First-principles data

Within scalar-relativistic Hartree-Fock, a single gas-phase pair of neutral La and Pb atoms (lowest state found, impact parameter b = 0, vs. E_cm) (remark: not checked against measurements; lacks spin-orbit coupling, which matters here) is found to have an internuclear separation at closest approach for E = 1 eV of 2.480 angstrom, an internuclear separation at closest approach for E = 3 eV of 2.311 angstrom, an internuclear separation at closest approach for E = 10 eV of 2.001 angstrom, an internuclear separation at closest approach for E = 30 eV of 1.697 angstrom and an internuclear separation at closest approach for E = 100 eV of 1.350 angstrom.
an isolated pair of neutral Ru and Bi atoms (lowest electronic state found, head-on collision, by centre-of-mass energy) was studied in scalar-relativistic CCSD(T) (remark: not checked against measurements; lacks spin-orbit coupling, which matters here), where its internuclear separation at closest approach for E = 1 eV equals 2.018 angstrom and its internuclear separation at closest approach for E = 3 eV equals 1.927 angstrom.